With HSE06 hybrid DFT, we obtain for CaMn2P2 (P-3m1) (remark: doubtful: the average over energy may be far from the value at the Fermi level itself, and can even change the other way) an electronic density of states near the Fermi level (within about 0.2 eV) of 0.274 states/eV per atom.